Simulation summary

a-InGaO (In:Ga = 3:1), Ga atom (bonded to 4 O; 3.59 Å from the defect) at an O vacancy (charge 0; the missing O was bonded to 2 In and 1 Ga; nearest metals In at 1.9 Å, In at 2.1 Å, Ga at 2.1 Å, In at 3.4 Å and In at 3.5 Å) / LAK on r2SCAN geometries (remark: such values missed their lab check; a learned potential made the glass; it may ionize in a larger cell; the sign means little, as η is near 1) / quadrupole coupling C_Q of ⁷¹Ga 16.7 MHz
(100) silicon with a 2×1 dimer reconstruction and every dimer atom singly H-terminated, etch step (*Si)2(*SiH)SiH + CF3(g) → (*Si)2(*SiH)Si• + CHF3(g) (CF3• taking H), 1.18 nm² cell / RPBE//r2SCAN+rVV10 (remark: r2SCAN+rVV10 missed its lab check on barriers; semilocal DFT tends to lower or remove radicals' barriers) / activation barrier (from the adsorbed state) 0.03 eV / transition-state energy (relative to the separated reactants) 0.18 eV / reverse barrier (from the adsorbed products) 1.19 eV / overall barrier (largest rise from any state to a later one, desorption included) 0.18 eV
a-InZnO (In:Zn = 1:2), In atom (with a share of the trapped electrons; neighbours O at 2.08, 2.08, 2.32 and 2.36 Å; nearest metal In at 2.91 Å; 3.43 Å from the defect) at interstitial H (charge -1; as a hydroxyl; nearest metals Zn at 2.5 Å, Zn at 2.6 Å, Zn at 2.7 Å, Zn at 2.8 Å and Zn at 2.9 Å) / LAK on r2SCAN geometries (remark: such values missed their lab check, which had only other elements; a learned potential made the glass; it may ionize in a larger cell; metals trap two of the electrons, and in HSE06 such forms are almost never as stable as charge +1; includes a lasting rearrangement of the glass) / quadrupole coupling C_Q of ¹¹⁵In -335 MHz / field-gradient asymmetry η 0.75
o-HfO2 [Pca2_1], O_i-O_i, charge -1, spin 1/2, about C1 symmetry, nucleus: O with 3 Hf at 2.03 to 2.29 Å, 4.03 Å from the atom with the most spin / r2SCAN on HSE06 geometries (remark: this charge is never the stable one; the electron may be partly the host's own) / quadrupole coupling eQVzz/h of ¹⁷O 1.81 MHz / net spin on the atom (in its Voronoi cell) 0.032 electrons
pristine Cu(111), band of the skeletal bend at C bonded to Mo and O (mixed with the skeletal bend at Mo bonded to five C and four Cu; the highest in wavenumber of 3 such; 3 modes per cell) at the reacting site after the step Mo(CO)6 → Mo(CO)5* + CO*, 0.9 nm² cell / r2SCAN+rVV10 (remark: the product may have lower forms) / share of the named motion in the band 54 %
hydroxylated α-Al2O3(0001), with 15.3 bridging OH per nm², O atom (in C2H6AlO; bonded to C and Al; accepting an H bond from O) of the adsorbed product of the step O-AlMe2* + H2O2 → O-AlMe(OMe)* + H2O (earlier: AlMe3 monomer binds at O-H and loses Me as CH4), coverage 0.73 per nm² / PBEsol ΔSCF on r2SCAN+rVV10 geometries (remark: not checked against measurements; the product may have lower forms) / core-level O 1s binding-energy shift (relative to O bonded to H and O in gaseous H2O2) -5.40 eV
α-cristobalite SiO2(101) with 4.9 Si-H per nm² and adsorbed O2, coverage 0.61 per nm², intact / ωB97M-V//r2SCAN+rVV10 (remark: not checked against measurements; at best metastable, as a reacted form is lower in r2SCAN+rVV10) / adsorption energy (negative if bound) -0.13 eV
zinc-blende GaAs [F-43m], As on Ga's site next to Ga on As's site, charge -1, spin 1/2, about C3v symmetry, nucleus: As with 1 Ga at 2.49 Å and 3 As at 2.52 to 2.53 Å, part of the defect, 2.52 Å from the atom with the most spin / DD-PBE0 on HSE06 geometries (remark: this charge is never the stable one; the isotropic part lacks core polarization) / isotropic ⁷⁵As hyperfine coupling a 1793 MHz / axial ⁷⁵As hyperfine coupling b (A∥ = a + 2b) 42.3 MHz
bare Ti(0001), ordered monolayer of the phosphonic acid C18H39O3P (R-PO(OH)2 → RPO3H* + ½ H2, R = octadecyl), 3.85 molecules per nm², 2 per cell / rev-vdW-DF2 (remark: this kind of calculation missed its lab check; r2SCAN+rVV10's magnetism here may be an artefact; such tilts were far too large; a packing that reacted further is lower, so the layer may not last; without spin, though the layer may be magnetic) / mean tilt of the tails from the surface normal 49 degrees
HfO2/N-incorporated SiO2 on (001) silicon, Hf atom (bonded to 1 N at 2.05 Å and 6 O at 2.05 to 2.51 Å; 0.3 Å into the amorphous SiO2 from the SiO2/HfO2 interface nearest the channel's lower face) in a stack / PBEsol ΔSCF on HSE06 geometries (remark: atoms' shifts narrowly missed their lab check; one small model of the interface; a final state kept from drawing electrons into an empty level; the frozen core made Hf's shifts 21% too large in test molecules; includes this model's interface dipole) / core-level Hf 4f binding-energy shift (relative to the mean line inside the amorphous HfO2) 0.34 eV / initial-state part of the Hf 4f shift (relative to the mean line inside the amorphous HfO2) 0.28 eV / final-state (screening) part of the Hf 4f shift (relative to the mean line inside the amorphous HfO2) 0.06 eV
Ge, Au_Ge center, in its lowest form at each charge / DD-r2SCAN (remark: the spin is unsure) / isotropic principal value of the elastic dipole (positive if it expands the crystal) (charge 0) 2.1 eV
RhAl [Pm-3m], Co migration by the vacancy mechanism, on Rh's site, paired with a vacancy of Rh / PBEsol on r2SCAN geometries (remark: not checked against measurements; an upper bound; activation energies built on it missed their lab check) / migration barrier (in all three dimensions) 3.56 eV / top of the highest hop in which the guest moves (above the lowest guest-vacancy pair) 3.54 eV
a shorted capacitor of wurtzite Al0.67Sc0.33N (0001) between Ti-ended TiN(111) electrodes, 8 cation planes thick, ordered alloy with zigzag chains of the rarer cation, rock-salt TiN strained to fit the film, single domain, with 1/3 F added for each outermost cation at its top interface, polarized toward the top interface / LDA on r2SCAN+rVV10 geometries (remark: not checked against measurements; the electrode is strained by up to 5.6%) / out-of-plane electric field in the film (negative if it opposes the polarization) 3.2 MV/cm
NbN [P-6m2], Zn migration by the vacancy mechanism, on Nb's site, paired with a vacancy of Nb / optB86b-vdW on r2SCAN geometries (remark: not checked against measurements) / solute-vacancy binding energy (positive if they attract) 0.53 eV
an O vacancy near the interface of Si4O5N2 on Si(001), 0.3 Å into the amorphous Si4O5N2 from interface 1, total charge 0, reaction: Si-Si + H2S → Si-SH + H-Si / DFT-HSE06 (remark: one path at one site in one model; not checked against measurements) / forward barrier 2.25 eV / reverse barrier 2.32 eV / reaction energy (final less initial state) -0.07 eV
1T-HfS2 [P-3m1], Mo on Hf's site / r2SCAN+rVV10 (remark: this charge state isn't settled) / Bader charge of the Mo atom (defect charge +2) 1.75 e / Bader charge of the Mo atom (defect charge +1) 1.67 e / Bader charge of the Mo atom (defect charge 0) 1.60 e / Bader charge of the Mo atom (defect charge -1) 1.43 e